DFT results

Within PBEsol+DMFT, Er substituting for Ti in B2 TiRu [Pm-3m] (1 in 16) is found to have a largest lasting moment of a d shell in the paramagnet of 0.054 μB and a largest instantaneous moment of a d shell of 1.557 μB.

Within DFT-PBEsol, a (110) film of copper gallium ditelluride (CuGaTe2) (thickness t ≈ 8 Å) is found to have an ionization energy of 4.76 eV.

Pd3Ni3Ag2AuIn6 [R3, rhombohedral] was studied in DFT-HSE06, where its volume equals 18.2 Å³/atom.

Ru4Sb3AsS4 [P1, triclinic] was studied in DFT-HSE06, where its energy of mixing from RuAsS and RuSbS in the P21 structure equals 10.63 meV/atom.

Within v2-sregTM, the (010) surface of niobium platinum germanide (NbPtGe) [Pnma, orthorhombic] (9.8 Å thick) is found to have a work function of 4.57 eV.

a monoclinic hafnium dioxide(100) slab (15.1 Å thick) was studied in DFT-HSE06, where its surface energy equals 1.82 J/m2.

Cl incorporated on the Se sublattice (Cl_Se) (site 2 of 5) in Cd5ZnSe5Te [P1, triclinic] (substituted fraction x = 1/10) was studied in optB88-vdW (remark: doubtful: it includes the strain energy of another functional's geometry), where its substitution energy equals 0.23 eV.

Pb incorporated on the Sb sublattice (Pb_Sb) in gold indium tin antimonide (Au2In2SnSb) [P-4m2, tetragonal] (substituted fraction x = 1/4) was studied in DFT-HSE06, where its density of states within about 0.4 eV of the Fermi level equals 0.366 states/eV per atom.

Within r2SCAN+rVV10, a neutral F vacancy in Cs2CdNiF6 [Fm-3m] (30-atom cell) (remark: not the ground state) is found to have a net spin moment of the cell of 5 μB and a largest spin moment on one atom of 1.756 μB.

Within DFT-r2SCAN, a B-on-Zn substitution (site 3 of 5) in CdZn₅S₃Se₃ [Cm] (1 in 15) is found to have a lattice constant a of 14.60 Å, a lattice constant b of 3.916 Å, a lattice constant c of 9.433 Å, a mean distance from the doped site to its 4 nearest neighbours of 2.101 Å and a change in volume per atom of -1.768 %.

Within DFT-PBEsol, Ag2Sn2SiGeSe8 [C2, monoclinic] is found to have an energy of formation of -0.21 eV/atom.

Within DFT-PBEsol, an intermetallic Ti2Cr(101) slab [I4/mmm, tetragonal] (11.6 Å thick) is found to have a surface energy of 2.54 J/m2.

Within EAM (force field), the (100) surface of TaW4 [I4/m] (17.8 Å film) is found to have a surface energy of 2.79 J/m2.

Within DFT-HSE06, a neutral Hf interstitial in Hf2Nb2C3 [P-1] (35-atom cell) is found to have a density of states within about 0.4 eV of the Fermi level of 0.265 states/eV per atom.

Within vdW-DF2, Sc incorporated on the Ca sublattice (Sc_Ca) (site 3 of 3) in calcium gallium nitride (Ca5Ga2N4) [P21/c, monoclinic] (substituted fraction x = 1/20) (remark: doubtful: the run may have ended in a false, metastable or unconverged electronic or spin state) is found to have a net spin moment of the cell of 0.453 μB.

Within DFT-PBEsol, the (100) surface of calcium yttrium zirconium nitride (CaY3Zr2N6) [C2/m, monoclinic] (7.1 Å thick) is found to have a work function of 2.53 eV.

an intermetallic Zr3RhNi2Ga3(10-10) slab [P-62m, hexagonal] (17.9 Å thick) was studied in vdW-DF2, where its density of states within about 0.2 eV of the Fermi level equals 0.765 states/eV per atom.

A neutral Sr vacancy (V_Sr) (13-fold site) in intermetallic Sr2Au3Bi [Fmmm, orthorhombic] (36-atom supercell) was studied in DFT-PBEsol, where its density of states within about 0.4 eV of the Fermi level equals 0.308 states/eV per atom.

Within DFT-HSE06, intermetallic RhCo [I41/amd, tetragonal] is found to have a calculated band gap of 0.00 eV.

Within HISS, nickel copper tin antimonide (Ni8CuSn2Sb) [Cm, monoclinic] is found to have a density of states within about 0.4 eV of the Fermi level of 0.372 states/eV per atom.

A neutral H interstitial in Pt2NiCuAl2 [R3m] (24-atom cell, from the pure elements) was studied in DFT-HSE06 (remark: doubtful: it includes the strain energy of another functional's geometry), where its defect formation energy equals 0.09 eV.

Within DFT-r2SCAN, Se incorporated on the S sublattice (Se_S) (3-fold site) in molybdenum thallium sulfide (Mo6TlS8) [R-3, rhombohedral] (substituted fraction x = 1/16) is found to have a density of states within about 0.4 eV of the Fermi level of 0.570 states/eV per atom.

Within DFT-PBEsol, the (100) surface of ZrMo4 [I4/m] (10.7 Å film) is found to have a calculated band gap of 0.00 eV.

Neutral B in an interstitial position (B_i) in intermetallic W3MoRu12 [Pmm2, orthorhombic] (32 atoms per supercell, pure elements as reference) was studied in r2SCAN+SOC (remark: doubtful: it includes the strain energy of another functional's geometry), where its defect formation energy equals -0.07 eV.